Task: estimate the binary-encounter-Bethe (BEB) theory on G0W0 levels//ωB97X-D3(BJ) result for gaseous Ru(dmbd) (name: (2,3-dimethylbutadiene)ruthenium) (remark: not checked against measurements).
Answer: total electron-impact ionization cross section at 8 eV 0.806 Å², total electron-impact ionization cross section at 10 eV 2.44 Å², total electron-impact ionization cross section at 12 eV 4.34 Å², total electron-impact ionization cross section at 15 eV 7.60 Å², total electron-impact ionization cross section at 20 eV 13.2 Å² and total electron-impact ionization cross section at 30 eV 20.6 Å²

Q: What does binary-encounter-Bethe (BEB) theory on G0W0 levels//ωB97X-D3(BJ) give for gaseous BH(OiPr) (name: hydrido(isopropoxo)boron) (remark: not checked against measurements)?
A: The total electron-impact ionization cross section at 8 eV is 0.0109 Å², the total electron-impact ionization cross section at 10 eV is 0.266 Å², the total electron-impact ionization cross section at 12 eV is 0.504 Å², the total electron-impact ionization cross section at 15 eV is 1.43 Å², the total electron-impact ionization cross section at 20 eV is 4.12 Å² and the total electron-impact ionization cross section at 30 eV is 8.21 Å².

Task: estimate the binary-encounter-Bethe (BEB) theory on G0W0 levels//ωB97X-D3(BJ) result for gaseous MoOCl(NEt2) (name: chloro(diethylamido)oxomolybdenum) (remark: not checked against measurements; a ground state's spin is unsure).
Answer: total electron-impact ionization cross section at 8 eV 0.00185 Å², total electron-impact ionization cross section at 10 eV 0.362 Å², total electron-impact ionization cross section at 12 eV 1.12 Å², total electron-impact ionization cross section at 15 eV 3.69 Å², total electron-impact ionization cross section at 20 eV 9.02 Å² and total electron-impact ionization cross section at 30 eV 16.6 Å²